First-principles data

ZnAl6SnN8 (Pm), -4.5% uniaxial strain along [010], other dimensions held; PBE; theoretical band gap: 2.2 eV
BaSr2Nb3O9 (P4/mmm); SevenNet-0 (machine-learned potential); bulk modulus: 170 GPa
TiWRu2 (P4/mmm); PBEsol; formation energy: -0.3 eV per atom
ScIrSi3 (I4mm); r2SCAN+rVV10; density of states within about 0.2 eV of the Fermi level: 0.279 states/eV per atom